Calculated properties

compound	space group	case	theory	electron affinity χ [eV]	observed
B3 aluminum phosphide (110) surface	-	5.8 Å thin film	PBE0@PBE	4.7	-
GaAl3N4	Cm	(010) surface, 6.3 Å film	DFT (PBE)	3.4	-
ZrO2	-	(001) film, about 8 Å thick	DFT (PBEsol)	2.2	-
lanthanum yttrium oxide (LaYO₃)	R32	(10-10) surface, 5.2 Å thin film	r2SCAN+D3(BJ)-ATM	1.5	-
ordered Mg₀.₅Zn₀.₅O (110) surface	P4/mmm	8.5 Å thin film	DFT-LDA	3.0	-
In₂GaP₂As (010) surface	Imm2	6.1 Å thin film	DFT (r2SCAN)	4.4	-
lithium thiogallate (LiGaS₂)	I-42d	(110) surface, 6.0 Å thin film	DFT (PBE)	3.5	-
lithium hydroxide (LiOH)	P4/nmm	free-standing 2D crystal, 4-layer-thick film	PBE+D3(BJ)	1.0	-
2H-ScCuO₂ (11-20) surface	P6₃/mmc	6.4 Å thin film	DFT (r2SCAN)	1.8	-
Al3NPAs	P3m1	(11-20) surface, 7.3 Å film	WC	3.9	-
gallium tantalate (GaTaO₄)	Pmc2₁	(010) surface, 15.0 Å thin film	DFT (PBE)	4.7	-
HfTiO4	Pc	(010) surface, 9.4 Å film	vdW-DF-cx	4.7	-
alpha-lithium metaborate (010) surface	-	10.9 Å thin film	HSE06@PBE	0.9	-
clinopyroxene magnesium metagermanate (001) surface	-	10.3 Å thin film	DFT-LDA	4.9	-
Al3PAs2	I-4m2	(100) surface, 6.0 Å film	HSE06@PBE	4.8	-
chalcopyrite copper gallium diselenide (110) surface	-	6.0 Å thin film	PBE+U	4.1	CuGaSe2 (I-42d): electron affinity = 4 eV
In₃NAs₂ (11-20) surface	P3m1	4.0 Å thin film	r2SCAN+D3(BJ)	3.7	-
Al2GaNP2	P3m1	(11-20) surface, 5.5 Å film	MS2	4.6	-
GeAsSe	Pnna	free-standing 2D crystal, 3-layer-thick film	DFT-LDA	3.9	-
Hf2TiSe6	C2/m	sheet, 2 layers	r2SCAN+rVV10	5.4	-
Sn₃S₂Se₄	C2/m	free-standing 2D crystal, 2-layer-thick film	DFT (r2SCAN)	5.2	-
PbSnSSe (11-20) surface	R3m	8.5 Å thin film	DFT (r2SCAN)	3.4	-
InSe	-	sheet	hybrid DFT (HSE06)	4.1	-
ordered InSb₀.₅As₀.₅ (010) surface	Cm	13.4 Å thin film	DFT (r2SCAN)	4.0	-
rock-salt lead telluride (110) surface	Fm-3m	11.4 Å thin film	DFT (r2SCAN)	4.2	PbTe (cubic, Fm-3m): electron affinity = 4.6 eV (298 K)
Sr₃As₄ (010) surface	Fdd2	13.3 Å thin film	PBE+D3	2.7	-
chalcopyrite AgGaS2	I-42d	(110) surface, 8.2 Å film	DFT (PBEsol)	4.3	-
1T-SnSe2	P-3m1	sheet, 5 layers	PBE+D3	5.3	SnSe2 (P-3m1): electron affinity = 5.18 eV (n-type)
tetradymite-type Sb2SeTe2	R-3m	sheet, 1 layer	PBE+D3	4.2	-
chalcopyrite CuInS2	I-42d	(110) surface, 3.9 Å film	DFT (PBE)	4.1	CuInS2 (chalcopyrite, I-42d): electron affinity = 4.04 eV
ordered ZnSe₀.₅Te₀.₅ (11-20) surface	P3m1	6.3 Å thin film	DFT (PBE)	3.6	-
ordered In₀.₄Ga₀.₆P (11-20) surface	R3m	7.9 Å thin film	DFT-LDA	4.2	-